DFT results

Formula, Symmetry, Theory, Result
Tl3Pu2TiS6 (thallium plutonium titanium sulfide), "C2/m, monoclinic", DFT-r2SCAN, average net Bader charge per Tl atom 0.60 e; average net Bader charge per Pu atom 1.79 e; average net Bader charge per Ti atom 1.73 e; average net Bader charge per S atom -1.19 e
K2CoBr6 (potassium cobalt bromide), "R-3m, rhombohedral", r2SCAN+U+rVV10, interband contribution to ε_2 at 3 eV 4.2; interband contribution to ε_2 at 5 eV 1.4